Simulation summary

With DFT (PBEsol), we obtain for TaNi3 in #69 an electronic density of states near the Fermi level (within about 0.4 eV) of 0.442 states/eV per atom.

Calculations on the (010) surface of Al2BiSbO8 in Cmmm (9.8 Å film) with DFT-LDA (remark: doubtful: it includes the strain energy of another functional's geometry) yield an E_surf of 1.1 J m-2.

Calculations on a (100)-oriented surface of Fr2AgAuCl6 in #139 (3.6 Å film) with HISS yield an ionization potential of 7.6 eV.

With DFT-LDA, we obtain for Sc substituting for Ti in ilmenite NiTiO3 in R-3 (1 in 8) (remark: not the ground state; doubtful: it includes the strain energy of another functional's geometry) an energy of substitution of 0.5 eV.

Calculations on Pt at the Ir position in YIrSn in #62 (1 in 8) with r2SCAN meta-GGA yield an energy of substitution of -0.8 eV.

Calculations on a neutral Se vacancy defect (site 1 of 6) in WMo3S2Se6 in #6 (24-atom cell, from the pure elements) with PET-OMAD-S (machine-learned potential) (remark: doubtful: it includes the strain energy of another functional's geometry) yield a formation energy of 3.0 eV.

With HSE06 hybrid DFT, we obtain for a (100)-oriented surface of Nb2Ti3C5 in #12 (8.9 Å film) (remark: doubtful: it includes the strain energy of another functional's geometry) an E_surf of 4.0 J m-2.

Calculations on TiNbMoCo in #216 with optB88-vdW yield a computed band-gap energy of 0.0 eV.

Calculations on a (001)-oriented surface of BaTiO3 in #12 (6.0 Å film) with GAM (remark: doubtful: it includes the strain energy of another functional's geometry) yield an E_surf of 0.7 J m-2.

With PET-OMAD-S (machine-learned potential), we obtain for YScGe2 in #26 (remark: without LO-TO splitting) a maximum zone-center phonon frequency (no LO-TO splitting) of 230 cm^-1.

With optB88-vdW, we obtain for a (11-20)-oriented surface of Ba2SrZn2Ga2 in #166 (6.7 Å film) an electronic density of states near the Fermi level (within about 0.2 eV) of 0.762 states/eV per atom.

With r2SCAN+D3(BJ)-ATM, we obtain for PtCu3 in #166 an atomic volume of 13 A^3/atom.